{"compound": "WV2Br12", "space_group": "C2/m", "method": "r²SCAN+U+rVV10", "nearest neighbours (W–Br) [Å]": 2.46, "nearest neighbours (V–Br) [Å]": 2.49}
{"compound": "Pd2CuBr6", "space_group": "C2/c", "method": "r²SCAN+U+rVV10", "nearest neighbours (Cu–Br) [Å]": 2.42, "nearest neighbours (Pd–Br) [Å]": 2.44}